Within DFT (LDA), a 6-layer stack of WSe2 in AbA BcB AbA CaC AbA BcB stacking (sites lettered from the bottom, anions in capitals) (remark: not checked against measurements) is found to have an interlayer gap d between layers 1 and 2 from the bottom, measured between facing atomic planes of 3.076 angstrom, an interlayer gap d between layers 2 and 3 from the bottom, measured between facing atomic planes of 3.085 angstrom, an interlayer gap d between layers 3 and 4 from the bottom, measured between facing atomic planes of 3.089 angstrom, an interlayer gap d between layers 4 and 5 from the bottom, measured between facing atomic planes of 3.087 angstrom and an interlayer gap d between layers 5 and 6 from the bottom, measured between facing atomic planes of 3.077 angstrom.